DFT results

With r2SCAN meta-GGA, we obtain for hcp-Ru STGB (11-22)[1-100] with Nb solute (most energetically favourable site, 1 impurity atom per 0.95 nm²) a shortest Nb-Ru distance from the solute of 2.67 Å, a Bader charge of the Nb solute of 1.32 e and a Voronoi volume of the Nb solute of 14.8 Å³.